Computed values

[optB86b-vdW] rhombohedral CHF3 (R3m): density = 1.79 g/cm³, energy above competing phases = 135 meV/atom
[r2SCAN+rVV10] hexagonal AlNbIrTe5 (P6_3mc): computed band gap = 0.00 eV
[the RPA on the bulk modulus (on r2SCAN's orbitals)] orthorhombic Sc3GeSe2 (Immm): bulk modulus by the RPA = 86 GPa
[r2SCAN meta-GGA] triclinic Cr5C2Se (P1): net moment = 0.51 μB/atom
[r2SCAN+rVV10] orthorhombic Cu2CSe3 (Cmc2_1): volume = 18.2 Å³/atom
[r2SCAN meta-GGA] trigonal MgInSi (P-3m1): net moment = 0.00 μB/atom
[r2SCAN meta-GGA] CrRu4Ga3 (I4/mmm), (001) surface: surface energy = 2.52 J/m2
[DFT (PBEsol)] orthorhombic ThFe2GeC (Cmcm): energy of formation = -0.46 eV/atom